Computed values

## rutile GeO2 in P42/mnm, Al on Ge's site next to Si on Ge's site, charge 0, spin 1/2, about Cs symmetry, nucleus: O with 1 Si at 1.78 Å and 2 Ge at 1.89 to 1.95 Å, 2.54 Å from the atom with the most spin, mean of 2 alike
DD-PBE0 on HSE06 geometries results
isotropic ¹⁷O HFCC: -3.20 MHz
anisotropic ¹⁷O hyperfine coupling constant b (A∥ = a + 2b): -5.49 MHz
quadrupolar coupling constant χ of oxygen-17: 6.95 MHz
net unpaired spin inside the atomic Voronoi polyhedron: 0.028 electrons

## ordered Ga$_{0.75}$Al$_{0.25}$P in No. 215, vanadium dopant on an Al site, chemically ordered alloy
r2SCAN results
number of unpaired electrons (q = +1): 1
number of unpaired electrons (q = 0): 2
number of unpaired electrons (q = -1): 3
V local moment for q = +1 (PAW sphere): 1.14 Bohr magnetons
V local moment for q = 0 (PAW sphere): 1.84 Bohr magnetons
V local moment for q = -1 (PAW sphere): 2.26 Bohr magnetons

## A-type lanthanum oxide, Al dopant on a La site next to a F dopant on an O site, charge +1, at a 6-fold site of O, Cs symmetry, atom: the defect's Al, with 4 O as neighbours
r2SCAN results
on-site force constant along the stiffest axis (all other atoms fixed): 25.3 eV/Å²
self-force constant along the middle principal axis with the rest of the lattice frozen: 25.0 eV/Å²
minimum principal value of the onsite force-constant tensor Φ$_{ii}$ (all other atoms clamped): 20.4 eV/Å²

## the reactant complex of the gas-phase oxidative addition Ir(Me-amd)(CO)2 + SiH2Cl2 → IrH(Me-amd)(SiHCl2)(CO)2, singlet; Me-amd: N,N'-dimethylacetamidinate
PW6B95-D3(BJ)//ωB97X-D3(BJ) results
remark: not checked against measurements
enthalpy change from the free reactants at 298 K: -26.3 kJ mol⁻¹

## an extra Re atom in amorphous Ni50Zr50, relaxed from the largest voids, mean over sites
r2SCAN results
remark: a learned potential made the glass
q$_{Bader}$(Re) at the energy minimum: -1.39 e
Bader volume of Re at its equilibrium site: 23.0 Å3
local magnetic moment of Re in the relaxed position: 0 Bohr magnetons
shortest interatomic distance from Re after relaxation: 2.48 Å

## wurtzite aluminum nitride in No. 186, S dopant on a N site next to a Si dopant on an Al site, charge +1, spin 1/2, about Cs symmetry, nucleus: S with 3 Al at 2.23 to 2.27 Å and 1 Si at 2.30 Å, part of the defect, 2.3 Å from the atom with the most spin
HSE06 results
quadrupole coupling constant (QCC) eQV_zz/h for sulfur-33: -4.08 MHz
quadrupolar asymmetry parameter η$_{Q}$: 0.07
net unpaired spin inside the atomic Voronoi polyhedron: 0.006 electrons
PAW-sphere p spin population of the atom: 0.001 electrons
d contribution to the site's PAW-sphere spin magnetisation: 0.001 electrons

## amorphous Al$_{2}$O$_{3}$ film on bixbyite-phase In$_{2}$O$_{3}$(001), O atom (bonded to 3 Al at 1.82 to 1.93 Å; 2.8 Å from the defect's centre; 4.6 Å into the amorphous Al2O3 from the interface) at an O vacancy (charge 0; 1.9 Å into the amorphous Al2O3 from the interface) in a stack
r2SCAN ΔSCF on HSE06 geometries results
remark: atoms' shifts narrowly missed their lab check; one small model of the interface; includes this model's interface dipole
core-level O 1s binding-energy shift (relative to the mean line inside the bixbyite In2O3 without the defect): 1.29 eV

## bond scission in adsorbed CH$_{2}$CCHCCH$_{2}$ yielding CH$_{2}$CCHCCH* + H* on the Ni/Si termination of NiSi(010) (Miller indices for b < a < c)
r2SCAN+rVV10//rev-vdW-DF2 results
remark: the same calculation in rev-vdW-DF2 missed its lab check; the barrier may be too low, as DFT didn't follow the whole path
transition-state energy relative to the adsorbed reactant: 1.29 eV

## F on O's site in amorphous In-Zn oxide (In:Zn = 2:1), at an O site originally bonded to Zn at 1.96 Å, Zn at 2.04 Å, In at 2.13 Å, In at 2.20 Å
DD-PBE0 results
remark: a learned potential made the glass; not checked against measurements; one site in one model
Fermi level, counted upwards from the conduction band minimum, at which the ion takes two electrons and parts into a neutral O vacancy and a distant ion (charge +1): 0.53 eV

## Pca2₁ Hf$_{0.5}$Zr$_{0.5}$O$_{2}$ with an uncompensated oxygen-vacancy concentration of 1.56% of the O sublattice, ε = -2% (biaxial), (111) film, Hf$_{16}$Zr$_{16}$O$_{63}$ SQS supercell, uniform P reversal along the tetragonal-mediated path
r2SCAN+rVV10 results
remark: this method missed its lab check; real films switch at far lower fields
theoretical intrinsic coercivity from the steepest slope of the polarization-reversal path, forward: 11.4 MV/cm
intrinsic E$_{c}$ from the steepest slope of the path (backward): 12.4 MV/cm

## CCF$_{2}$ on the (100) surface of iridium
rev-vdW-DF2 results
remark: this method missed its lab check
formation energy (gas-phase references: CH$_{4}$, HF, H$_{2}$): 2.86 eV

## clean RuO$_{2}$(110) surface, ordered monolayer of the amine C18H39N (R-NH2 → RNH2*, R = octadecyl)
optB88-vdW on rev-vdW-DF2 geometries results
remark: not checked against measurements; r2SCAN+rVV10's magnetism here may be an artefact; a small difference, which magnifies errors; at one density or more, without spin, though the layer may be magnetic
grafting energy per additional molecule between grafting densities of 2.55 and 3.40 nm⁻² (negative = favourable): -3.5 eV
grafting energy per additional molecule between grafting densities of 3.40 and 5.10 nm⁻² (negative = favourable): -2.2 eV